The ligand transfer F* + Si(CH3)4 → CH3* + SiF(CH3)3, which hands CH3 to a top Pb atom (originally bonded to 7 F) on β-PbF₂ (111) facet (in-plane supercell area: 1.35 nm2) was studied in RPBE//r2SCAN+rVV10 (remark: r2SCAN+rVV10 missed its lab check on barriers; a lower path may exist; a surface atom is also pulled from its site), where its activation barrier (from the adsorbed state) equals 2.12 eV, its transition-state energy (relative to the separated reactants) equals 2.60 eV and its overall barrier (largest rise from any state to a later one, desorption included) equals 2.60 eV. Within rev-vdW-DF2//r2SCAN+rVV10, the etch step CHF3(g) → CHF2 (on 1 Ge) + F (on 1 Si) (CHF3 breaking its C-F bond) on bare Si0.5Ge0.5(100), with buckled dimers (p(2×2)) (1.22 nm² cell) (remark: not checked against measurements; one random arrangement of the alloy) is found to have an activation barrier (from the adsorbed state) of 0.63 eV, a transition-state energy (relative to the separated reactants) of 0.41 eV, a reverse barrier of 2.32 eV and an overall barrier (largest rise from any state to a later one) of 0.63 eV. The reaction O-Co(C5H5)* + H2O2 → O-Co(OOH)* + CpH (co-reactant's ligand exchange; following O-H* + CoCp2 → O-Co(C5H5)* + CpH; the grafted Co is bonded to one O and one OH of the surface) on SiO₂(101) surface (α-cristobalite) bearing 4.9 OH/nm² as single silanols (1.63 nm² simulation cell) was studied in rev-vdW-DF2//r2SCAN+rVV10 (remark: r2SCAN+rVV10 missed its lab check on barriers; a lower path may exist; a spin crossing wasn't calculated; the reference surface isn't in its lowest form; the reference surface relaxed to a lower form; the surface rearranged as it relaxed), where its activation barrier (from the adsorbed state) equals 1.45 eV, its transition-state energy (relative to the separated reactants) equals 0.01 eV, its reverse barrier (from the adsorbed products) equals 0.73 eV and its overall barrier (largest rise from any state to a later one, desorption included) equals 1.77 eV. The reaction Zn-O + H2 → Zn-H + H-O of one molecule with one Zn-O bond in vitreous ZnSnO₃ (one representative bond of length 1.99 Å between the attacked Zn (bound to 4 O) and the departing O (bound to 4 Zn, at 90°, 109° and 113° to the bond)) was studied in rev-vdW-DF2 on r2SCAN+rVV10 geometries (remark: barely checked against measurements; a learned potential made the glass; other bonds change too; probably about 0.2 eV too low, to judge by coupled cluster on molecules; the search is unsure in glasses with a metal; reducing the cations instead may be far more favourable; includes the molecule's move from another atom, where it may react more easily; a higher saddle may lie on the way), where its activation barrier (from the molecule's lowest state beside the bond) equals 0.46 eV. The ligand transfer F* + HCl → Cl* + HF, which hands Cl to a top In atom (originally bonded to 3 O and 3 F) on fluorinated bixbyite In2O3(111), with 3.4 F per nm² (1.78 nm² cell) was studied in HSE06-D3(BJ)//r2SCAN+rVV10 (remark: r2SCAN+rVV10 missed its lab check on barriers; a barrierless path may exist; the reagent may bind far more strongly at the surface's O), where its activation barrier (from the adsorbed state) equals 0.34 eV and its overall barrier (largest rise from any state to a later one, desorption included) equals 1.00 eV. The reaction Si-N + HCl → Si-Cl + H-N of one molecule with one Si-N bond in vitreous Hf₂Si₂O₅N₂ (one reaction site chosen for its low-lying saddle point, scissile bond 1.75 Å, target Si with a first shell of 2 O and 2 N, leaving N shared by 3 Si at 110° and 120° to the scissile bond) was studied in PBE0-D3(BJ) on r2SCAN+rVV10 geometries (remark: barely checked against measurements; a learned potential made the glass; other bonds change too; probably about 0.2 eV too low, to judge by coupled cluster on molecules; the search is unsure in glasses with a metal; includes the molecule's move from another atom, where it may react more easily; the attacked bond doesn't fully break; a higher saddle may lie on the way), where its activation barrier (from the molecule's lowest state beside the bond) equals 0.52 eV. Within r2SCAN on r2SCAN+rVV10 geometries, the reaction Ge-O + NH3 → Ge-NH2 + H-O of one molecule with one Ge-O bond in vitreous GeO₂ (one 1.76 Å bond taken as representative, with Ge–O = 1.76, 1.76, 1.76, 1.77 Å around the attacked Ge and the leaving O bonded to 2 Ge at 126° to the bond) (remark: barely checked against measurements; a learned potential made the glass; other bonds change too; probably about 0.2 eV too low, to judge by coupled cluster on molecules; the highest of 2 saddles; includes the molecule's move from another atom, where it may react more easily; a higher saddle may lie on the way) is found to have an activation barrier (from the molecule's lowest state beside the bond) of 1.95 eV. Within rev-vdW-DF2//r2SCAN+rVV10, the reaction O-H* + GeCl4 → O-GeCl3* + HCl (first ligand exchange) on hydroxylated α-Al₂O₃ (0001) with a bridging OH density of 15.3 nm⁻² (computational cell spanning 1.37 nm^2) (remark: r2SCAN+rVV10 missed its lab check on barriers) is found to have an activation barrier (from the adsorbed state) of 0.53 eV, a transition-state energy (relative to the separated reactants) of 0.08 eV and an overall barrier (largest rise from any state to a later one, desorption included) of 0.61 eV. Within rev-vdW-DF2//r2SCAN+rVV10, the reaction SiH(NMe2)3 → SiH(NMe2)2* + NMe2* (dissociative adsorption) on TiO₂(101) (anatase), bare (computational cell spanning 1.16 nm^2) (remark: r2SCAN+rVV10 missed its lab check on barriers) is found to have an activation barrier (from the adsorbed state) of 0.74 eV, a transition-state energy (relative to the separated reactants) of -0.50 eV, a reverse barrier of 0.74 eV and an overall barrier (largest rise from any state to a later one) of 0.74 eV. The etch step (*C)3CH + Br(g) → (*C)3C• + HBr(g) (Br• taking H) on H-terminated diamond(111) with one H per top C atom (in-plane supercell area: 0.88 nm2) was studied in HSE06-D3(BJ)//r2SCAN+rVV10 (remark: this method missed its lab check on barriers; its electronic state is in doubt; no saddle was found; semilocal DFT tends to lower or remove radicals' barriers; the gas has taken charge in one state, which semilocal DFT tends to put too low), where its activation barrier (from the adsorbed state) equals 1.16 eV. The reaction Cl* + H* → HCl(g) (recombinative desorption) at two top atoms that face each other across a trough (In-Cl and N-H) on otherwise clean InN(101̄0) surface (1.61 nm² simulation cell) was studied in RPBE//r2SCAN+rVV10 (remark: r2SCAN+rVV10 missed its lab check on barriers; no saddle was found), where its activation barrier equals 2.51 eV. Within r2SCAN+rVV10, the reaction O-H* + ZrI4 → O-ZrI3* + HI (first ligand exchange) on hydroxylated monoclinic-phase HfO₂(1̄11) at 2.3 terminal plus 2.3 bridging OH per nm² (computational cell spanning 1.31 nm^2) (remark: this method missed its lab check on barriers; other bonds change too) is found to have an activation barrier (from the start of the path) of 1.14 eV, a transition-state energy (relative to the separated reactants) of -1.70 eV, a reverse barrier (from an intermediate) of 1.43 eV and an overall barrier (largest rise from any state to a later one, desorption included) of 1.36 eV. Within ωB97M-V//r2SCAN+rVV10 with a CCSD(T) cluster correction, the etch step (*N)2(*NH)Si(NH2) + HF(g) + MeOH(g) → (*N)2(*NH)SiF + CH3OH(g) + NH3(g) (HF replacing NH2, with MeOH as the proton's relay) on NH₂/NH-terminated β-Si₃N₄(0001) (6.0 and 6.0 nm⁻², respectively) (in-plane supercell area: 1.50 nm2) (remark: r2SCAN+rVV10 missed its lab check on barriers; other bonds change too) is found to have an activation barrier (from the adsorbed state) of 1.05 eV. Within rev-vdW-DF2 on r2SCAN+rVV10 geometries, the reaction Si-Si + H2 → Si-H + H-Si of one molecule with one Si-Si bond in a-SiO_x with x = 1.75 (simulation cell: Si₄₀O₇₀) (bond with the minimum transition-state energy among those sampled) (remark: barely checked against measurements; the glass is a bond-switching model; probably about 0.2 eV too low, to judge by coupled cluster on molecules) is found to have an activation barrier (from the molecule's lowest state beside the bond) of 2.51 eV. Within RPBE//r2SCAN+rVV10, the ligand transfer F* + SiCl2(CH3)2 → Cl* + SiFCl(CH3)2, which hands Cl to a top Ga atom (originally bonded to 6 F) on six-coordinated surface site of GaF₃(011̄2) (in-plane supercell area: 2.01 nm2) (remark: r2SCAN+rVV10 missed its lab check on barriers; a barrierless path may exist; a lower path may exist; the barrier may be largely the molecule's release from another site; the saddle may be that of another motion) is found to have an activation barrier (from the adsorbed state) of 0.57 eV, a transition-state energy (relative to the separated reactants) of 0.70 eV, a reverse barrier (from the adsorbed products) of 1.28 eV and an overall barrier (largest rise from any state to a later one, desorption included) of 0.70 eV. The reaction H2O → OH* + H* (dissociative adsorption) on clean Si(100) p(2×2) with buckled dimers (computational cell spanning 1.18 nm^2) was studied in HSE06-D3(BJ)//r2SCAN+rVV10 (remark: r2SCAN+rVV10 missed its lab check on barriers; the path was followed in a higher electronic state), where its activation barrier (from the adsorbed state) equals 0.41 eV, its transition-state energy (relative to the separated reactants) equals -0.48 eV and its reverse barrier equals 1.93 eV. Within ωB97M-V//r2SCAN+rVV10 with a CCSD(T) cluster correction, the reaction H(g) + Cl* → HCl(g) (abstraction by a radical) at a surface Si atom on otherwise H-covered (0001) surface of 4H-SiC (H bonded to a neighbouring Si, A = 0.98 nm² per cell) (remark: r2SCAN+rVV10 missed its lab check on barriers) is found to have an activation barrier (from the adsorbed state) of 0.84 eV, a transition-state energy (relative to the separated reactants) of 0.83 eV and a reverse barrier (from the adsorbed products) of 0.60 eV. The reaction Zr-O + H2 → Zr-H + H-O of one molecule with one Zr-O bond in vitreous Zr₂Al₂O₇ (bond with the minimum transition-state energy among those sampled) was studied in r2SCAN on r2SCAN+rVV10 geometries (remark: barely checked against measurements; a learned potential made the glass; probably about 0.2 eV too low, to judge by coupled cluster on molecules; the search is unsure in glasses with a metal), where its activation barrier (from the molecule's lowest state beside the bond) equals 0.40 eV. Within HSE06-D3(BJ)//r2SCAN+rVV10, the reaction NH2(g) + H* → NH3(g) (abstraction by a radical) at a surface N atom on H-passivated GaN(0001̄) (H adatoms at 0.75 per surface atom, 1.05 nm² cell) (remark: r2SCAN+rVV10 missed its lab check on barriers) is found to have an activation barrier (from the adsorbed state) of 0.52 eV, a transition-state energy (relative to the separated reactants) of 0.04 eV, a reverse barrier (from the adsorbed products) of 0.52 eV and an overall barrier (largest rise from any state to a later one, desorption included) of 0.52 eV. Within r2SCAN+rVV10, the etch step (*N)(*O)2Si(OH) + H2O(g) → (*N)(*O)Si(OH)2 + *OH (H2O breaking the Si-O back bond) on amorphous Si2N2O with 1.7 NH2, 3.4 OH and 3.4 NH per nm² (at the Si that starts bonded to O at 1.62, O at 1.63, O at 1.63 and N at 1.71 Å, whose 1.63 Å bond breaks, 1.18 nm² cell) (remark: this method missed its lab check on barriers; a higher saddle may lie on the way; its edge-sharing tetrahedra may be unusually reactive; one patch of a glass that a learned potential made; one site of one small amorphous model; the surface is metastable, as it has a lower form) is found to have an activation barrier (from the adsorbed state) of 1.69 eV, a transition-state energy (relative to the separated reactants) of 0.68 eV and a reverse barrier of 0.38 eV. Within rev-vdW-DF2//r2SCAN+rVV10, the reaction Ti(NMe2)3* → Ti(NMe2)2* + NMe2* (further dissociation; following Ti(NMe2)4 → Ti(NMe2)3* + NMe2*; the grafted Ti is bonded to four W of the surface) on bare W(110) (1.13 nm² cell) (remark: not checked against measurements) is found to have an activation barrier of 0.34 eV and a reverse barrier of 0.46 eV. The reaction GaCH3(g) + H* → GaH(CH3)* (insertion in a surface bond) at a surface Ge atom on H-terminated Ge(001)-(2×1) (2.56 nm² simulation cell) was studied in ωB97M-V//r2SCAN+rVV10 (remark: not checked against measurements; a lower path may exist), where its activation barrier (from the adsorbed state) equals 0.97 eV, its transition-state energy (relative to the separated reactants) equals 0.69 eV and its reverse barrier equals 1.94 eV. Within HSE06-D3(BJ)//r2SCAN+rVV10, the reaction O-H* + O-Sn(OMe)3* → (O)2Sn(OMe)2* + MeOH (later ligand exchange; following O-H* + Sn(OMe)4 → O-Sn(OMe)3* + MeOH; the grafted Sn is bonded to one O and one OH of the surface) on hydroxylated rutile SnO₂(110) with 4.7 terminal OH and 4.7 bridging OH per nm² (1.29 nm² simulation cell) (remark: r2SCAN+rVV10 missed its lab check on barriers; a lower path may exist; sensitive to the slab's thickness; the starting surface has a lower form) is found to have an activation barrier of 0.53 eV, a reverse barrier (from the adsorbed products) of 0.36 eV and an overall barrier (largest rise from any state to a later one, desorption included) of 0.91 eV. The ligand transfer Cl* + CH3COOH → CH3COO* + HCl, which hands CH3COO to a top Mg atom (originally bonded to 5 Cl) on MgCl₂ (101̄4) surface (in-plane supercell area: 1.56 nm2) was studied in ωB97M-V//r2SCAN+rVV10 (remark: r2SCAN+rVV10 missed its lab check on barriers), where its activation barrier (from the adsorbed state) equals 0.76 eV, its transition-state energy (relative to the separated reactants) equals -0.37 eV, its reverse barrier (from the adsorbed products) equals 0.03 eV and its overall barrier (largest rise from any state to a later one, desorption included) equals 1.14 eV.